When orthorhombic ScNbO4 (Pnc2, orthorhombic) is calculated with PBEsol, the elastic Debye temperature is 544.7 K.
When rhombohedral Y2Sc3AgSe8 (R3m, rhombohedral) is calculated with PBEsol, the elastic Debye temperature is 186.8 K.
When orthorhombic InGaAlAs3 (Pmm2, orthorhombic) is calculated with PET-OMat-S (machine-learned potential), the elastic Debye temperature is 296.4 K.
When trigonal In2Ga2NSb3 (P3m1, trigonal) is calculated with PBEsol, the elastic Debye temperature is 224.0 K.